{"compound": "baddeleyite-type HfO2", "system": "defect pair of lanthanum incorporated on the hafnium sublattice and nitrogen incorporated on the oxygen sublattice, charge -1, spin 1/2, on the O site with 4 Hf at a mean 2.20 Å, about C1 symmetry, nucleus: Hf with 6 O at 2.04 to 2.29 Å and 1 N at 2.22 Å, 2.22 Å from the atom with the most spin", "method": "DFT-HSE06", "remark": "this charge is never the stable one; the isotropic part lacks core polarization", "¹⁷⁷Hf A-tensor eigenvalue of smallest magnitude [MHz]": -9.37, "hafnium-177 hyperfine interaction tensor eigenvalue with the middle absolute value [MHz]": -12.6, "largest-magnitude principal value of the ¹⁷⁷Hf hyperfine tensor [MHz]": -13.4}
{"compound": "zircon-type HfSiO4", "system": "defect pair of boron incorporated on the silicon sublattice and nitrogen incorporated on the oxygen sublattice, charge +3, spin 1/2, about C1 symmetry, nucleus: Hf with 8 O at 2.06 to 2.59 Å, 3.37 Å from the atom with the most spin", "method": "DFT-HSE06", "remark": "the isotropic part lacks core polarization", "¹⁷⁷Hf A-tensor eigenvalue of smallest magnitude [MHz]": 10.0, "hafnium-177 hyperfine interaction tensor eigenvalue with the middle absolute value [MHz]": 10.1, "largest-magnitude principal value of the ¹⁷⁷Hf hyperfine tensor [MHz]": 15.1}
{"compound": "α-Al2O3", "system": "defect pair of hafnium incorporated on the aluminum sublattice and lanthanum incorporated on the aluminum sublattice, charge 0, spin 1/2, about C3 symmetry, nucleus: Hf with 6 O at 2.06 to 2.11 Å, part of the defect and with the most spin", "method": "DFT-HSE06", "remark": "hardly checked against measurements for such a metal; the orbital term is left out, and may be large; the isotropic part lacks core polarization", "¹⁷⁷Hf A-tensor eigenvalue of smallest magnitude [MHz]": -1.01, "hafnium-177 hyperfine interaction tensor eigenvalue with the middle absolute value [MHz]": -1.01, "largest-magnitude principal value of the ¹⁷⁷Hf hyperfine tensor [MHz]": 26.1}
{"compound": "ordered Hf0.5Zr0.5O2", "space_group": "Pc", "system": "defect pair of carbon incorporated on the oxygen sublattice and strontium incorporated on the hafnium sublattice, polar orthorhombic phase, Hf and Zr in alternate (001) planes, charge +1, spin 1/2, on the O site with 2 Hf and 2 Zr at a mean 2.19 Å, about C1 symmetry, nucleus: Hf with 6 O at 2.04 to 2.18 Å and 1 C at 2.36 Å, 2.36 Å from the atom with the most spin", "method": "DFT-HSE06", "remark": "this charge is never the stable one; the isotropic part lacks core polarization", "¹⁷⁷Hf A-tensor eigenvalue of smallest magnitude [MHz]": 1.14, "hafnium-177 hyperfine interaction tensor eigenvalue with the middle absolute value [MHz]": -1.50, "largest-magnitude principal value of the ¹⁷⁷Hf hyperfine tensor [MHz]": 12.0}
{"compound": "quartz-type GeO2", "system": "hafnium incorporated on the germanium sublattice, charge +1, spin 1/2, about C1 symmetry, nucleus: Hf with 4 O at 1.90 to 2.11 Å, part of the defect, 2.11 Å from the atom with the most spin", "method": "DFT-HSE06", "remark": "the isotropic part lacks core polarization", "¹⁷⁷Hf A-tensor eigenvalue of smallest magnitude [MHz]": -26.9, "hafnium-177 hyperfine interaction tensor eigenvalue with the middle absolute value [MHz]": -28.9, "largest-magnitude principal value of the ¹⁷⁷Hf hyperfine tensor [MHz]": -31.4}
{"compound": "cubic Y2O3", "space_group": "Ia-3", "system": "Hf on Y's site next to Zr on Y's site, charge +1, spin 1/2, on the Y site with 6 O at a mean 2.28 Å and the Y site with 6 O at a mean 2.28 Å, about C1 symmetry, nucleus: Hf with 6 O at 2.09 to 2.13 Å, part of the defect, 4.04 Å from the atom with the most spin", "method": "DFT-HSE06", "remark": "hardly checked against measurements for such a metal; the isotropic part lacks core polarization", "¹⁷⁷Hf A-tensor eigenvalue of smallest magnitude [MHz]": 16.7, "hafnium-177 hyperfine interaction tensor eigenvalue with the middle absolute value [MHz]": 16.9, "largest-magnitude principal value of the ¹⁷⁷Hf hyperfine tensor [MHz]": 17.6}
{"compound": "hexagonal La2O3", "space_group": "P-3m1", "system": "defect pair of hafnium incorporated on the lanthanum sublattice and a lanthanum vacancy, charge +1, spin 1/2, about C1 symmetry, nucleus: Hf with 6 O at 2.09 to 2.17 Å, part of the defect, 3.99 Å from the atom with the most spin", "method": "DFT-HSE06", "remark": "a lower, rearranged state exists; the isotropic part lacks core polarization", "¹⁷⁷Hf A-tensor eigenvalue of smallest magnitude [MHz]": -0.27, "hafnium-177 hyperfine interaction tensor eigenvalue with the middle absolute value [MHz]": -0.36, "largest-magnitude principal value of the ¹⁷⁷Hf hyperfine tensor [MHz]": -0.39}